Computed values

According to r2SCAN+U, orthorhombic Hf2TiO5 in No. 63 has an E_f of -3.51 eV atom⁻¹.

According to DFT (r2SCAN), tetragonal Li2Sc2TiGa2H4 in No. 139 has an E_f of -0.53 eV atom⁻¹.

According to revTPSS, ScNiCuGa in F-43m has an E_f of -0.48 eV atom⁻¹.

According to DFT (r2SCAN), rhombohedral Ag2PaSbO6 in No. 146 has an E_f of -1.82 eV atom⁻¹.